r²SCAN+rVV10 gives GaZn8LiSe2S8 (space group P2/m) an enthalpy of formation of -0.95 eV per atom.